Simulation summary

Calculations on Cu2PbS2 (I4/mmm) (element: Pb) with PBEsol, harmonic yield a softest optical mode frequency at q = 0 in GGA-PBEsol (negative if unstable) of -16 cm^-1, a highest zone-centre vibrational frequency in PBEsol neglecting LO–TO splitting of 292 cm^-1, a lowest cell-doubling zone-boundary phonon frequency from PBEsol (imaginary frequencies given as negative) of -16 cm^-1 and a maximum lattice vibrational frequency at the PBEsol level of 292 cm^-1.